First-principles data

Chevrel-phase Mo3S4; DFT-r2SCAN; net magnetization 0.0 Bohr magnetons per atom
ZnNa2SiO4 (space group Pc); DFT-r2SCAN; net magnetization 0.0 Bohr magnetons per atom
Sc2S3 (space group C2/m); r2SCAN+D4; net magnetization 0.0 Bohr magnetons per atom
NbTiZrO6 (space group P2_1/c); DFT-r2SCAN (remark: the magnetic order is undecided); net magnetization 0.1 Bohr magnetons per atom
Re5NbTa4 (space group R-3m); DFT-r2SCAN; net magnetization 0.0 Bohr magnetons per atom
Nd8V7SiO32 (space group I222); DFT-r2SCAN (remark: 4f moments left out; the magnetic order is undecided); net magnetization 0.0 Bohr magnetons per atom
AlIrBa (space group P4/nmm); r2SCAN+rVV10; net magnetization 0.0 Bohr magnetons per atom
NbSeS (space group P321); r2SCAN+rVV10 (remark: the magnetic order is undecided); net magnetization 0.3 Bohr magnetons per atom
CeRhO3 (space group Pnma); r2SCAN+U; net magnetization 0.2 Bohr magnetons per atom
Ti20Li9N30 (space group C2/m); DFT-r2SCAN; net magnetization 0.0 Bohr magnetons per atom
Ba2PdSi (space group R3m); r2SCAN+rVV10; net magnetization 0.0 Bohr magnetons per atom
MoZnBa2O6 (space group Fm-3m); DFT-r2SCAN; net magnetization 0.0 Bohr magnetons per atom
LuNa3F6 (space group Ia-3); DFT-r2SCAN; net magnetization 0.0 Bohr magnetons per atom
KY2SbTe2 (space group P-3m1); r2SCAN+rVV10; net magnetization 0.0 Bohr magnetons per atom
Pd2AsP2Se (space group P2_12_12); DFT-r2SCAN; net magnetization 0.0 Bohr magnetons per atom
Cd2HgTe3 (space group Cmc2_1); r2SCAN+rVV10; net magnetization 0.0 Bohr magnetons per atom
MoTe2 (space group P-62c); vdW-DF-cx; net magnetization 0.0 Bohr magnetons per atom
FeSc2 (space group P-1); DFT-r2SCAN (remark: the magnetic order is undecided); net magnetization 0.0 Bohr magnetons per atom
W4Mg2CuLuO16 (space group P2/c); DFT-HSE06; net magnetization 0.0 Bohr magnetons per atom
BeSi4O9 (space group Cc); DFT-HSE06; net magnetization 0.0 Bohr magnetons per atom
V2RuOs2Te (space group I4/mmm); r2SCANh; net magnetization 0.0 Bohr magnetons per atom
Ir4Si3As2Te3 (space group P-1); r2SCAN+rVV10; net magnetization 0.0 Bohr magnetons per atom
SnPt5Hf (space group P4/mmm); DFT (LDA); net magnetization 0.0 Bohr magnetons per atom
scheelite HfGeO4; HSEsol; net magnetization 0.0 Bohr magnetons per atom
tetragonal YOF (space group P4/nmm); DFT-r2SCAN; net magnetization 0.0 Bohr magnetons per atom
Fe4Pt5 (space group I4/mmm); DFT-r2SCAN; net magnetization 1.7 Bohr magnetons per atom
MoCuCa2O6 (space group P2_1/c); r2SCAN+U; net magnetization 0.0 Bohr magnetons per atom
CaTl2S4 (space group R-3m); HSE06+D3; net magnetization 0.0 Bohr magnetons per atom
MgSr20Ba6O26 (space group I4mm); DFT-r2SCAN; net magnetization 0.0 Bohr magnetons per atom
MgAl2O4 (space group R-3m); DFT-r2SCAN; net magnetization 0.0 Bohr magnetons per atom
GaScLa2O6 (space group P2_1/c); DFT-r2SCAN; net magnetization 0.0 Bohr magnetons per atom
RuAl7MgAg7F32 (space group P1); DFT-r2SCAN (remark: the magnetic order is undecided); net magnetization 0.1 Bohr magnetons per atom